compound; system; method; remark; E_ads (negative for stable adsorption) [eV]
(2,4-dimethylpentadienyl)(ethylcyclopentadienyl)ruthenium adsorbed on bare monoclinic WO3(001); coverage 0.92 per nm², intact; rev-vdW-DF2//r²SCAN+rVV10; "not checked against measurements; the gap nearly closes, so it's sensitive to the cell and method"; -1.30
RuO₄ adsorbed on silanol-terminated α-cristobalite SiO₂(101), 4.9 single (non-geminal) silanols per nm²; coverage 0.61 per nm², intact; CCSD(T)-corrected RPA+rSE//r²SCAN+rVV10; not checked against measurements; -0.42
Pt(PF₃)₄ adsorbed on the clean Cu(111) surface; coverage 1.14 per nm², intact; rev-vdW-DF2; "the same calculation in r2SCAN+rVV10 missed its lab check; at best metastable, as a reacted form is lower in r2SCAN+rVV10"; -0.39
HCl adsorbed on amorphous InGaZnO4 with 6.9 OH per nm²; coverage 0.86 per nm², intact; rev-vdW-DF2//r²SCAN+rVV10; "not checked against measurements; one small patch, and a learned potential made the glass; the surface is metastable, as it has a lower form; at best metastable, as a reacted form is lower in r2SCAN+rVV10"; -0.23